Calculated properties

* TlGaO3 in Pnma, no spin: r2SCAN+U cell volume per atom 11 Å^3/atom
* Sr2OTe in P4/nmm, No. 129: r2SCAN+rVV10 cell volume per atom 27 Å^3/atom